When tetragonal AuRuScLu in P4/nmm is calculated with GGA-PBEsol, the shear modulus is 46 GPa and the Young's modulus is 123 GPa. When OsSbTe in P21/c is calculated with r²SCAN+rVV10, the shear modulus is 89 GPa and the Young's modulus is 218 GPa. When orthorhombic Mo2CrO6 in Pnnm is calculated with r²SCAN+U, the shear modulus is 109 GPa and the Young's modulus is 282 GPa. We ran r²SCAN+U on monoclinic La2NiMnO6 (lanthanum nickel manganite) in C2 and found that its shear modulus is 75 GPa and its Young's modulus is 196 GPa. We ran r2SCAN meta-GGA on cubic ScY3P4 in Pm-3m and found that its shear modulus is 65 GPa and its Young's modulus is 158 GPa. We ran r2SCAN meta-GGA on tetragonal AuCu4Li2AsCl in P4/nmm and found that its shear modulus is 28 GPa and its Young's modulus is 72 GPa. When Co2BeGe in P-6m2 is calculated with r2SCAN meta-GGA, the shear modulus is 80 GPa and the Young's modulus is 207 GPa. When monoclinic AlSeF7 in Cc is calculated with r2SCAN meta-GGA, the shear modulus is 8 GPa and the Young's modulus is 21 GPa. When ThCr2Si2-type Co2SrP2 in I4/mmm is calculated with r2SCAN meta-GGA, the shear modulus is 52 GPa and the Young's modulus is 131 GPa. When monoclinic ThC (thorium monocarbide) in C2/m is calculated with r2SCAN meta-GGA, the shear modulus is 64 GPa and the Young's modulus is 158 GPa. We ran r²SCAN+rVV10 on tetragonal Al8Pd2NiCoFe4 in P4/mmm and found that its shear modulus is 93 GPa and its Young's modulus is 232 GPa. When cubic PdFe15 in Pm-3m is calculated with r2SCAN meta-GGA, the shear modulus is 67 GPa and the Young's modulus is 178 GPa. We ran r2SCAN meta-GGA on hexagonal GaCo3Sc3Ge2 in P-62m and found that its shear modulus is 72 GPa and its Young's modulus is 177 GPa. When tetragonal AlCu9Li4As2Cl2 in P4mm is calculated with r2SCAN meta-GGA, the shear modulus is 36 GPa and the Young's modulus is 92 GPa. When chalcopyrite lithium indium telluride in I-42d is calculated with r²SCAN+rVV10, the shear modulus is 12 GPa and the Young's modulus is 30 GPa. When monoclinic Mn3MoSm2Ge4 in Pm is calculated with r2SCAN meta-GGA, the shear modulus is 39 GPa and the Young's modulus is 102 GPa.